Calculated properties

HS2IO8 in P2_1/c / r2SCAN+rVV10 / incompressibility 21 GPa